DFT results

With WC, we obtain for chromium nitride (space group P6₃/mmc) an electronic DOS in a window of about ±0.4 eV centered on the Fermi energy of 0.594 states/eV per atom. With optB88-vdW, we obtain for VAl₂SbO₈ (space group P3m1) (1 + 1 superlattice) (remark: doubtful) a mh* (harmonic average over directions) of 2.317 m0. Calculations on an ultrathin sheet of zirconium disulfide (two layers, turned 180°, S over Zr) with r²SCAN+rVV10 yield an ionization potential (IP) of 6.7 eV. Calculations on SnAgNi₂ (space group Fm-3m) with DFT (PBEsol) yield a V/N of 14 A^3/atom. With SCAN, we obtain for VTa₂TiC₂ (space group Pm) (remark: doubtful: it includes the strain energy of another functional's geometry) a formation enthalpy of -0.6 eV/atom. With DFT (r2SCAN), we obtain for AgNaO (space group P4/nmm) (1 + 1 superlattice) a calculated energy gap of 0.0 eV. Calculations on SnInAgAu (space group Pmm2) (1 + 1 superlattice) with DFT (PBEsol) yield an avg. distance from In to its 6 NNs of 2.832 angstrom. Calculations on ZnCdSeTe (space group P-4m2) (2 + 2 superlattice) with Stillinger-Weber (force field) yield a V/N of 28 A^3/atom.